## Pd2PtAg9 in P4/mmm
DFT-r2SCAN results
nearest neighbours (Ag–Ag): 2.86 Å
nearest neighbours (Pd–Ag): 2.86 Å
nearest neighbours (Pt–Ag): 2.86 Å

## Li4TlBr5 in P3m1
r2SCAN+rVV10 results
nearest neighbours (Li–Br): 2.51 Å
nearest neighbours (Tl–Br): 3.06 Å

## Ca2Ag4In3 in Cmce
DFT-r2SCAN results
nearest neighbours (Ag–In): 2.80 Å
nearest neighbours (Ca–Ag): 3.19 Å

## Zr3Fe3NiGe2 in P-62m
DFT-r2SCAN results
nearest neighbours (Fe–Ni): 2.44 Å
nearest neighbours (Fe–Ge): 2.62 Å
nearest neighbours (Zr–Ni): 2.70 Å

## C8H12MgN2O8 in P2_1/c
r2SCAN+rVV10 results
nearest neighbours (H–O): 0.98 Å
nearest neighbours (H–C): 1.08 Å
nearest neighbours (C–O): 1.25 Å
nearest neighbours (N–C): 1.33 Å
nearest neighbours (Mg–O): 2.05 Å

## Ca3Al2N4 in Pnna
DFT-r2SCAN results
nearest neighbours (Al–N): 1.87 Å
nearest neighbours (Ca–N): 2.37 Å

## DyAu2Al2 in P4/nmm
DFT-r2SCAN results
nearest neighbours (Au–Al): 2.45 Å
nearest neighbours (Dy–Al): 3.28 Å

## Ca2Au2Bi in Cmmm
r2SCAN+rVV10 results
nearest neighbours (Au–Au): 2.75 Å
nearest neighbours (Au–Bi): 3.00 Å
nearest neighbours (Ca–Au): 3.11 Å

## Cs2Ce2NpS6 in C2/m
r2SCAN+rVV10 results
nearest neighbours (Np–S): 2.72 Å
nearest neighbours (Ce–S): 2.85 Å
nearest neighbours (Cs–S): 3.52 Å

## Mn3B7O13F in R3c
r2SCAN+U results
nearest neighbours (B–O): 1.37 Å
nearest neighbours (Mn–O): 2.12 Å
nearest neighbours (Mn–F): 2.17 Å

## AuSbSe in Pm
DFT-r2SCAN results
nearest neighbours (Au–Se): 2.59 Å
nearest neighbours (Au–Sb): 2.65 Å

## Ag2Ni3F8 in C2/m
r2SCAN+U results
nearest neighbours (Ni–F): 1.98 Å
nearest neighbours (Ag–F): 2.35 Å

## Ca2AgBi in P4/mmm
r2SCAN+rVV10 results
nearest neighbours (Ca–Ag): 3.29 Å
nearest neighbours (Ca–Bi): 3.29 Å

## Cs3Pb2I2Cl5 in I4/mmm
r2SCAN+rVV10 results
nearest neighbours (Pb–Cl): 2.82 Å
nearest neighbours (Pb–I): 3.18 Å
nearest neighbours (Cs–Cl): 3.73 Å

## Zr6GaTe2 in P-62m
DFT-r2SCAN results
nearest neighbours (Zr–Ga): 2.71 Å
nearest neighbours (Zr–Te): 2.93 Å

## Ba2PdPoO6 in Fm-3m
DFT-r2SCAN results
nearest neighbours (Pd–O): 2.04 Å
nearest neighbours (Po–O): 2.16 Å
nearest neighbours (Ba–O): 2.97 Å

## La3YMg in C2/m
DFT-r2SCAN results
nearest neighbours (Y–Mg): 3.32 Å
nearest neighbours (La–Mg): 3.40 Å
nearest neighbours (La–La): 3.52 Å

## BaNi3Ge2 in C2/m
DFT-r2SCAN results
nearest neighbours (Ni–Ge): 2.28 Å
nearest neighbours (Ba–Ge): 3.34 Å

## ScNbSi2 in P2/c
DFT-r2SCAN results
nearest neighbours (Si–Si): 2.38 Å
nearest neighbours (Nb–Si): 2.65 Å
nearest neighbours (Sc–Si): 2.67 Å

## Pt2Ag3Au4 in C2/m
DFT-r2SCAN results
nearest neighbours (Pt–Au): 2.80 Å
nearest neighbours (Pt–Ag): 2.82 Å
nearest neighbours (Ag–Ag): 2.83 Å

## half-Heusler ZrCoSn
DFT-r2SCAN results
nearest neighbours (Co–Sn): 2.67 Å
nearest neighbours (Zr–Co): 2.67 Å

## C10H12N2O10Zn2 in P2_1/c
r2SCAN+rVV10 results
nearest neighbours (H–O): 0.98 Å
nearest neighbours (H–C): 1.08 Å
nearest neighbours (C–O): 1.25 Å
nearest neighbours (N–C): 1.34 Å
nearest neighbours (Zn–O): 2.06 Å

## Rb2HgTeO4 in I-4
r2SCAN+rVV10 results
nearest neighbours (Te–O): 1.82 Å
nearest neighbours (Rb–O): 2.72 Å
nearest neighbours (Hg–O): 3.12 Å

## Cu2Fe3PdO8 in R-3m
r2SCAN+U results
nearest neighbours (Cu–O): 1.98 Å
nearest neighbours (Fe–O): 2.01 Å
nearest neighbours (Pd–O): 2.04 Å